When bcc Mo bicrystal with an asymmetric Σ17 61.9° boundary, (1 5̄ 5)/(7̄ 1̄ 1), containing interstitial C (site ranked 48 of 64 from the most stable by a learned potential, 0.71 solute atoms per nm²) is calculated with r2SCAN, the minimum C–Mo separation is 1.95 Å, the Bader charge on the carbon solute is -1.54 e and the Voronoi volume of the carbon solute atom is 9.5 Å³.